Computed values

NH₃* + Cl* → NH₂* + HCl* on Rh(211) (5.6 Cl/nm² precoverage), A = 1.07 nm² by r2SCAN+rVV10//rev-vdW-DF2 (remark: not checked against measurements; the slab's lower magnetic state isn't used) -> reaction energy at infinite separation of the adsorbed species 1.24 eV